Formula  System  Theory  Remark  XPS chemical shift ΔEb of the O 1s level relative to its mean in the defect-free film [eV]
amorphous InGaZnO4 of low density (4.75 g/cm³)  O atom (neighbours Ga at 1.85 Å (which has 4 O), In at 2.13 Å (5 O), In at 2.14 Å (5 O)), defect-free, quenched sample 1  HSE06 ΔSCF on r2SCAN geometries  not checked against measurements; a learned potential made the glass  -0.05